Calculated properties

Q: What does r2SCAN on HSE06 geometries give for the complex formed by antisite N on the B sublattice and a vacancy on the B sublattice in h-boron nitride (at the measured lattice, charge 0, spin 1/2, about Cs symmetry, nucleus: B with 3 N at 1.38 to 1.55 Å, 3.7 Å from the atom with the most spin) (remark: in a test radical the isotropic part was over 25% off the all-electron value)?
A: The isotropic ¹¹B hyperfine coupling a is 2.49 MHz and the axial ¹¹B hyperfine coupling b (A∥ = a + 2b) is 5.58 MHz.